## Cu3NiRuCo2 (space group Amm2)
r²SCAN results
net spin moment: 0.85 Bohr magnetons per atom

## SnSi2N4 (space group Cc), neutral lithium interstitial, 28-atom supercell, referenced to the pure elements
SOGGA11 results
defect formation energy: 0.68 eV

## SrSc2Te4 (space group P21/m), neutral Te vacancy (next to 4 Sc), 28-atom cell
r²SCAN results
mean radial displacement of the defect's first coordination shell (positive outward): 0.289 Å
maximum displacement of a host atom from its unrelaxed position: 0.306 Å

## HfGe3O8 (space group C2/m)
optB88-vdW results
theoretical largest energy gap near the Fermi level: 2.144 eV
theoretical energy separation between the highest filled and lowest empty states: 2.144 eV

## GdInO3 (gadolinium indate) (space group Pnma), neutral gadolinium vacancy, supercell size: 40 atoms
HSE06 results
remark: doubtful: the run may have ended in a false, metastable or unconverged electronic or spin state
net μ_spin per cell: 46 Bohr magnetons

## Rh3ScB4 (space group P63/m), neutral rhodium vacancy, supercell size: 32 atoms
HSEsol results
electronic density of states near the Fermi level (within about 0.4 eV): 0.174 states/eV per atom

## Pb2SrTe3(11-20) slab (space group P-3m1), 11.5 Å thick film
r²SCAN results
specific surface energy: 0.47 J/m^2

## Li3LaAs2 (space group P-3m1), (10-10) surface, 7.5 Å film
HSE12s results
theoretical lowest direct band-gap energy E_dir: 0.996 eV